Within r²SCAN, La3CuN (Pnma) is found to have a La 5d partial density of states at the Fermi level per eV per La atom of 0.72, a La 4f partial density of states at the Fermi level per eV per La atom of 0.053, a Cu 3d partial density of states at the Fermi level per eV per Cu atom of 0.089 and a N 2p partial density of states at the Fermi level per eV per N atom of 0.051.
Within r²SCAN, PtNi2Co (No. 139) is found to have a Co 3d partial density of states at the Fermi level per eV per Co atom of 1.12, a Ni 3d partial density of states at the Fermi level per eV per Ni atom of 1.01 and a Pt 5d partial density of states at the Fermi level per eV per Pt atom of 0.68.